vacant O site near the boundary between non-crystalline ZrO₂ and non-crystalline Al₂O₃ (d = 4.1 Å from interface 1 into a-Al₂O₃, local coordination 3 × Al) was studied in hybrid DFT (HSE06) (remark: one site in one model; shallow levels aren't counted; a nearby site is lower; a lower state of another sort isn't counted; includes a wider rearrangement of the stack; a lower structure may be missing), where its stable defect charge at EF − EV = 0, with EV that of a-ZrO₂ equals 2 e and its thermodynamically stable charge state for EF at the a-ZrO₂ CBM equals 0.00 e.